δ-TiN, (001) face, t_film = 6.3 Å / MEAM (force field) / surface energy: 1.79 J/m2
YScInN3 [Imm2], neutral H interstitial, 30-atom cell, from the pure elements / SCAN (remark: doubtful: it includes the strain energy of another functional's geometry) / defect formation energy: 1.63 eV
YScAlN3 [P3m1, no. 156] / DFT-PBEsol (remark: doubtful: the gap is so narrow that the bands may be crossed or inverted) / computed smallest valence-to-conduction band gap at the same k-point: 1.308 eV
TaNb2N3 [R32, no. 155], (10-10) face, t_film = 7.3 Å / rev-vdW-DF2 (remark: doubtful: it includes the strain energy of another functional's geometry) / surface energy: 3.38 J/m2
TaVC2 [P4/mmm, no. 123], (110) face, t_film = 8.6 Å / revPBE+SOC / mean density of states in a window of roughly ±0.2 eV centred on EF: 0.514 states/eV per atom
Al2SiO5 [Pnnm], Sn substituting for Al (5-fold site), 1 in 8 / PBE+D3(BJ) / cell spin magnetic moment: 0.994 μ_B / highest spin magnetic moment among all atomic sites: 0.706 μ_B
Au3Ag [C2/m, no. 12] / PET-OMat-S (machine-learned potential) / atomic volume: 17.9 Å3/atom
NiAs-type NiTe [P63/mmc] / DFT-PBEsol / lattice parameter a: 3.993 Å / lattice constant c: 5.183 Å / calculated density: 8.644 g/cm³ / mean nearest-neighbor separation: 2.618 Å / shortest interatomic distance: 2.592 Å [measured: a = 3.965 Å (NiAs type, X-ray powder diffraction), density = 8.37 g/cm³ (NiAs type, powder, X-ray density)]